Simulation summary

When hole carriers in SnMg2O4 [Pbam] is calculated with r²SCAN + spin-orbit coupling, the Seebeck coefficient α for a doping density of 1e+18/cm³ at 600 K is 778 uV/K, the Seebeck coefficient α for a doping density of 1e+19/cm³ at 600 K is 580 uV/K, the Seebeck coefficient α for a doping density of 1e+20/cm³ at 600 K is 384 uV/K and the Seebeck coefficient α for a doping density of 1e+21/cm³ at 600 K is 205 uV/K.

We ran HSE06 + spin-orbit coupling on electron transport in Lu2SrO4 [Cmcm] and found that its Seebeck coefficient α for a doping density of 1e+18/cm³ at 600 K is -534 uV/K, its Seebeck coefficient α for a doping density of 1e+19/cm³ at 600 K is -337 uV/K, its Seebeck coefficient α for a doping density of 1e+20/cm³ at 600 K is -155 uV/K and its Seebeck coefficient α for a doping density of 1e+21/cm³ at 600 K is -42 uV/K.

We ran r²SCAN + spin-orbit coupling on electron transport in ZnSrAsF [P4/nmm] (remark: The undoped crystal's own electrons and holes change the coefficient by 10 μV/K or more up to 10¹⁸ per cm³ at 900 K, and the second set's often at heavier doping and lower temperature too. Those values hang on the gap, and on giving electrons and holes the same relaxation time. r2SCAN usually makes a gap too narrow. HSE06 gives these bands a gap of 1.42 eV) and found that its Seebeck coefficient α for a doping density of 1e+18/cm³ at 600 K is -468 uV/K, its Seebeck coefficient α for a doping density of 1e+19/cm³ at 600 K is -273 uV/K and its Seebeck coefficient α for a doping density of 1e+20/cm³ at 600 K is -99 uV/K.

We ran HSE06 + spin-orbit coupling on hole carriers in 2H delafossite InCuO2 and found that its Seebeck coefficient α for a doping density of 1e+18/cm³ at 600 K is 830 uV/K, its Seebeck coefficient α for a doping density of 1e+19/cm³ at 600 K is 632 uV/K, its Seebeck coefficient α for a doping density of 1e+20/cm³ at 600 K is 434 uV/K and its Seebeck coefficient α for a doping density of 1e+21/cm³ at 600 K is 237 uV/K.

We ran HSE06 + spin-orbit coupling on holes in SnI2 [C2/m] and found that its Seebeck coefficient α for a doping density of 1e+18/cm³ at 600 K is 619 uV/K, its Seebeck coefficient α for a doping density of 1e+19/cm³ at 600 K is 422 uV/K, its Seebeck coefficient α for a doping density of 1e+20/cm³ at 600 K is 235 uV/K and its Seebeck coefficient α for a doping density of 1e+21/cm³ at 600 K is 83 uV/K.

We ran HSE06 + spin-orbit coupling on hole carriers in antifluorite Na2Te and found that its Seebeck coefficient α for a doping density of 1e+18/cm³ at 600 K is 719 uV/K, its Seebeck coefficient α for a doping density of 1e+19/cm³ at 600 K is 521 uV/K, its Seebeck coefficient α for a doping density of 1e+20/cm³ at 600 K is 326 uV/K and its Seebeck coefficient α for a doping density of 1e+21/cm³ at 600 K is 151 uV/K.

When hole carriers in Mo3Zn2O8 [P63mc] is calculated with HSE06 + spin-orbit coupling (remark: The holes are so heavy that they may hop rather than move in bands, which the calculation assumes), the Seebeck coefficient α for a doping density of 1e+18/cm³ at 600 K is 856 uV/K, the Seebeck coefficient α for a doping density of 1e+19/cm³ at 600 K is 657 uV/K, the Seebeck coefficient α for a doping density of 1e+20/cm³ at 600 K is 459 uV/K and the Seebeck coefficient α for a doping density of 1e+21/cm³ at 600 K is 260 uV/K.

When holes in CaLa2O4 [Pnma] is calculated with r²SCAN + spin-orbit coupling, the Seebeck coefficient α for a doping density of 1e+18/cm³ at 600 K is 711 uV/K, the Seebeck coefficient α for a doping density of 1e+19/cm³ at 600 K is 513 uV/K, the Seebeck coefficient α for a doping density of 1e+20/cm³ at 600 K is 316 uV/K and the Seebeck coefficient α for a doping density of 1e+21/cm³ at 600 K is 128 uV/K.

We ran HSE06 + spin-orbit coupling on electron transport in GaBiCa2O6 [P21/c] and found that its Seebeck coefficient α for a doping density of 1e+18/cm³ at 600 K is -501 uV/K, its Seebeck coefficient α for a doping density of 1e+19/cm³ at 600 K is -305 uV/K and its Seebeck coefficient α for a doping density of 1e+20/cm³ at 600 K is -131 uV/K.

When hole carriers in MoSeS [P-6m2] is calculated with HSE06 + spin-orbit coupling, the Seebeck coefficient α for a doping density of 1e+18/cm³ at 600 K is 619 uV/K, the Seebeck coefficient α for a doping density of 1e+19/cm³ at 600 K is 422 uV/K, the Seebeck coefficient α for a doping density of 1e+20/cm³ at 600 K is 228 uV/K and the Seebeck coefficient α for a doping density of 1e+21/cm³ at 600 K is 78 uV/K.

We ran r²SCAN + spin-orbit coupling on electron transport in GaInZn3O6 [R3m] and found that its Seebeck coefficient α for a doping density of 1e+18/cm³ at 600 K is -393 uV/K, its Seebeck coefficient α for a doping density of 1e+19/cm³ at 600 K is -204 uV/K and its Seebeck coefficient α for a doping density of 1e+20/cm³ at 600 K is -68 uV/K.

When hole carriers in AlB2-type ZrB2 is calculated with r²SCAN + spin-orbit coupling (remark: The undoped crystal's own electrons and holes change the coefficient by 10 μV/K or more up to 10²¹ per cm³ at 300 K, up to 10²¹ at 600 K and up to 10²¹ at 900 K, and the second set's often at heavier doping and lower temperature too. Those values, of which some even have their sign reversed, hang on the overlap, and on giving electrons and holes the same relaxation time. r2SCAN can close a real gap. HSE06 gives these bands no gap), the Seebeck coefficient α for a doping density of 1e+18/cm³ at 600 K is -23 uV/K, the Seebeck coefficient α for a doping density of 1e+19/cm³ at 600 K is -23 uV/K, the Seebeck coefficient α for a doping density of 1e+20/cm³ at 600 K is -23 uV/K and the Seebeck coefficient α for a doping density of 1e+21/cm³ at 600 K is -26 uV/K.

We ran r²SCAN + spin-orbit coupling on electron transport in chalcopyrite BeGeP2 (remark: The undoped crystal's own electrons and holes change the coefficient by 10 μV/K or more up to 10¹⁸ per cm³ at 900 K, and the second set's often at heavier doping and lower temperature too. Those values hang on the gap, and on giving electrons and holes the same relaxation time. r2SCAN usually makes a gap too narrow. HSE06 gives these bands a gap of 1.58 eV) and found that its Seebeck coefficient α for a doping density of 1e+18/cm³ at 600 K is -541 uV/K, its Seebeck coefficient α for a doping density of 1e+19/cm³ at 600 K is -346 uV/K, its Seebeck coefficient α for a doping density of 1e+20/cm³ at 600 K is -172 uV/K and its Seebeck coefficient α for a doping density of 1e+21/cm³ at 600 K is -75 uV/K.

When electron transport in beta-BiB3O6 [P21/c] is calculated with HSE06 + spin-orbit coupling (remark: The electrons are so heavy that they may hop rather than move in bands, which the calculation assumes), the Seebeck coefficient α for a doping density of 1e+18/cm³ at 600 K is -780 uV/K, the Seebeck coefficient α for a doping density of 1e+19/cm³ at 600 K is -582 uV/K, the Seebeck coefficient α for a doping density of 1e+20/cm³ at 600 K is -383 uV/K and the Seebeck coefficient α for a doping density of 1e+21/cm³ at 600 K is -178 uV/K.

We ran r²SCAN + spin-orbit coupling on hole carriers in cubic antiperovskite Rb3OBr (remark: The undoped crystal's own electrons and holes change the coefficient by 10 μV/K or more up to 10¹⁸ per cm³ at 600 K and up to 10¹⁹ at 900 K, and the second set's often at heavier doping and lower temperature too. Those values, of which some even have their sign reversed, hang on the gap, and on giving electrons and holes the same relaxation time. r2SCAN usually makes a gap too narrow. HSE06 gives these bands a gap of 1.61 eV) and found that its Seebeck coefficient α for a doping density of 1e+18/cm³ at 600 K is 803 uV/K, its Seebeck coefficient α for a doping density of 1e+19/cm³ at 600 K is 616 uV/K, its Seebeck coefficient α for a doping density of 1e+20/cm³ at 600 K is 418 uV/K and its Seebeck coefficient α for a doping density of 1e+21/cm³ at 600 K is 225 uV/K.

When electrons in Sc2TiO5 [Cmc21] is calculated with r²SCAN + spin-orbit coupling, the Seebeck coefficient α for a doping density of 1e+18/cm³ at 600 K is -787 uV/K, the Seebeck coefficient α for a doping density of 1e+19/cm³ at 600 K is -589 uV/K, the Seebeck coefficient α for a doping density of 1e+20/cm³ at 600 K is -391 uV/K and the Seebeck coefficient α for a doping density of 1e+21/cm³ at 600 K is -193 uV/K.

We ran r²SCAN + spin-orbit coupling on electron transport in Cu3Pt9B5 [P-62m] (remark: The undoped crystal's own electrons and holes change the coefficient by 10 μV/K or more up to 10²¹ per cm³ at 300 K, up to 10²¹ at 600 K and up to 10²¹ at 900 K, and the second set's often at heavier doping and lower temperature too. Those values hang on the overlap, and on giving electrons and holes the same relaxation time. r2SCAN can close a real gap. HSE06 gives these bands no gap) and found that its Seebeck coefficient α for a doping density of 1e+18/cm³ at 600 K is -21 uV/K, its Seebeck coefficient α for a doping density of 1e+19/cm³ at 600 K is -21 uV/K, its Seebeck coefficient α for a doping density of 1e+20/cm³ at 600 K is -21 uV/K and its Seebeck coefficient α for a doping density of 1e+21/cm³ at 600 K is -21 uV/K.

When electron transport in RbVO2(SeO4)·3H2O [P21] is calculated with r²SCAN + spin-orbit coupling, the Seebeck coefficient α for a doping density of 1e+18/cm³ at 600 K is -784 uV/K, the Seebeck coefficient α for a doping density of 1e+19/cm³ at 600 K is -586 uV/K, the Seebeck coefficient α for a doping density of 1e+20/cm³ at 600 K is -387 uV/K and the Seebeck coefficient α for a doping density of 1e+21/cm³ at 600 K is -184 uV/K.

We ran HSE06 + spin-orbit coupling on electron transport in SiO2 [C2221] and found that its Seebeck coefficient α for a doping density of 1e+18/cm³ at 600 K is -506 uV/K, its Seebeck coefficient α for a doping density of 1e+19/cm³ at 600 K is -310 uV/K and its Seebeck coefficient α for a doping density of 1e+20/cm³ at 600 K is -132 uV/K.

When electron transport in TiGa2O5 [P21] is calculated with r²SCAN + spin-orbit coupling, the Seebeck coefficient α for a doping density of 1e+18/cm³ at 600 K is -705 uV/K, the Seebeck coefficient α for a doping density of 1e+19/cm³ at 600 K is -507 uV/K, the Seebeck coefficient α for a doping density of 1e+20/cm³ at 600 K is -311 uV/K and the Seebeck coefficient α for a doping density of 1e+21/cm³ at 600 K is -127 uV/K.

We ran r²SCAN + spin-orbit coupling on hole carriers in YSeS [Immm] (remark: The undoped crystal's own electrons and holes change the coefficient by 10 μV/K or more up to 10¹⁸ per cm³ at 600 K and up to 10²⁰ at 900 K, and the second set's often at heavier doping and lower temperature too. Those values, of which some even have their sign reversed, hang on the gap, and on giving electrons and holes the same relaxation time. r2SCAN usually makes a gap too narrow. HSE06 gives these bands a gap of 1.24 eV) and found that its Seebeck coefficient α for a doping density of 1e+18/cm³ at 600 K is 258 uV/K, its Seebeck coefficient α for a doping density of 1e+19/cm³ at 600 K is 484 uV/K, its Seebeck coefficient α for a doping density of 1e+20/cm³ at 600 K is 296 uV/K and its Seebeck coefficient α for a doping density of 1e+21/cm³ at 600 K is 113 uV/K.

We ran r²SCAN + spin-orbit coupling on electron transport in TaSnF7 [P21/m] (remark: The electrons are so heavy that they may hop rather than move in bands, which the calculation assumes) and found that its Seebeck coefficient α for a doping density of 1e+18/cm³ at 600 K is -775 uV/K, its Seebeck coefficient α for a doping density of 1e+19/cm³ at 600 K is -577 uV/K, its Seebeck coefficient α for a doping density of 1e+20/cm³ at 600 K is -379 uV/K and its Seebeck coefficient α for a doping density of 1e+21/cm³ at 600 K is -189 uV/K.

We ran r²SCAN + spin-orbit coupling on electron transport in GaBiSr2O6 [I4/m] (remark: The undoped crystal's own electrons and holes change the coefficient by 10 μV/K or more up to 10¹⁸ per cm³ at 900 K, and the second set's often at heavier doping and lower temperature too. Those values hang on the gap, and on giving electrons and holes the same relaxation time. r2SCAN usually makes a gap too narrow. HSE06 gives these bands a gap of 1.80 eV) and found that its Seebeck coefficient α for a doping density of 1e+18/cm³ at 600 K is -447 uV/K, its Seebeck coefficient α for a doping density of 1e+19/cm³ at 600 K is -254 uV/K and its Seebeck coefficient α for a doping density of 1e+20/cm³ at 600 K is -96 uV/K.

We ran r²SCAN + spin-orbit coupling on hole carriers in BaTeO4 [P21/c] and found that its Seebeck coefficient α for a doping density of 1e+18/cm³ at 600 K is 766 uV/K, its Seebeck coefficient α for a doping density of 1e+19/cm³ at 600 K is 568 uV/K, its Seebeck coefficient α for a doping density of 1e+20/cm³ at 600 K is 372 uV/K and its Seebeck coefficient α for a doping density of 1e+21/cm³ at 600 K is 193 uV/K.

We ran r²SCAN + spin-orbit coupling on electron transport in InCd2AgSe4 [I-42m] (remark: The undoped crystal's own electrons and holes change the coefficient by 10 μV/K or more up to 10¹⁸ per cm³ at 900 K, and the second set's often at heavier doping and lower temperature too. Those values hang on the gap, and on giving electrons and holes the same relaxation time. r2SCAN usually makes a gap too narrow. HSE06 gives these bands a gap of 1.13 eV) and found that its Seebeck coefficient α for a doping density of 1e+18/cm³ at 600 K is -278 uV/K and its Seebeck coefficient α for a doping density of 1e+19/cm³ at 600 K is -117 uV/K.

When electron transport in CuY2KS4 [Cmcm] is calculated with r²SCAN + spin-orbit coupling, the Seebeck coefficient α for a doping density of 1e+18/cm³ at 600 K is -582 uV/K, the Seebeck coefficient α for a doping density of 1e+19/cm³ at 600 K is -385 uV/K, the Seebeck coefficient α for a doping density of 1e+20/cm³ at 600 K is -196 uV/K and the Seebeck coefficient α for a doping density of 1e+21/cm³ at 600 K is -50 uV/K.

We ran r²SCAN + spin-orbit coupling on electrons in Bi3AlO6 [Cmc21] and found that its Seebeck coefficient α for a doping density of 1e+18/cm³ at 600 K is -692 uV/K, its Seebeck coefficient α for a doping density of 1e+19/cm³ at 600 K is -493 uV/K, its Seebeck coefficient α for a doping density of 1e+20/cm³ at 600 K is -296 uV/K and its Seebeck coefficient α for a doping density of 1e+21/cm³ at 600 K is -107 uV/K.

When electron transport in SiTe [Cm] is calculated with HSE06 + spin-orbit coupling, the Seebeck coefficient α for a doping density of 1e+18/cm³ at 600 K is -610 uV/K, the Seebeck coefficient α for a doping density of 1e+19/cm³ at 600 K is -413 uV/K, the Seebeck coefficient α for a doping density of 1e+20/cm³ at 600 K is -228 uV/K and the Seebeck coefficient α for a doping density of 1e+21/cm³ at 600 K is -79 uV/K.

When holes in Zn2GeSiP4 [I-4] is calculated with HSE06 + spin-orbit coupling, the Seebeck coefficient α for a doping density of 1e+18/cm³ at 600 K is 628 uV/K, the Seebeck coefficient α for a doping density of 1e+19/cm³ at 600 K is 431 uV/K, the Seebeck coefficient α for a doping density of 1e+20/cm³ at 600 K is 244 uV/K and the Seebeck coefficient α for a doping density of 1e+21/cm³ at 600 K is 90 uV/K.

We ran r²SCAN + spin-orbit coupling on electrons in Ba4Zn3F14 [P-62m] and found that its Seebeck coefficient α for a doping density of 1e+18/cm³ at 600 K is -516 uV/K, its Seebeck coefficient α for a doping density of 1e+19/cm³ at 600 K is -320 uV/K and its Seebeck coefficient α for a doping density of 1e+20/cm³ at 600 K is -141 uV/K.

We ran r²SCAN + spin-orbit coupling on holes in KAgF4 [I4/mcm] (remark: The holes are so heavy that they may hop rather than move in bands, which the calculation assumes) and found that its Seebeck coefficient α for a doping density of 1e+18/cm³ at 600 K is 835 uV/K, its Seebeck coefficient α for a doping density of 1e+19/cm³ at 600 K is 637 uV/K, its Seebeck coefficient α for a doping density of 1e+20/cm³ at 600 K is 439 uV/K and its Seebeck coefficient α for a doping density of 1e+21/cm³ at 600 K is 243 uV/K.

When electron transport in SnZnMgSe4 [I-4] is calculated with HSE06 + spin-orbit coupling, the Seebeck coefficient α for a doping density of 1e+18/cm³ at 600 K is -388 uV/K, the Seebeck coefficient α for a doping density of 1e+19/cm³ at 600 K is -201 uV/K and the Seebeck coefficient α for a doping density of 1e+20/cm³ at 600 K is -78 uV/K.